We ran r2SCAN meta-GGA on a (10-11) slab of Fe3GaAl [#166] (t_film = 8.3 Å) (remark: doubtful) and found that its work function is 4.3 eV.
We ran HSE06 hybrid DFT on the (11-20) surface of RbSbTe2 [R3m] (6.7 Å film) and found that its ionization potential (IP) is 4.4 eV.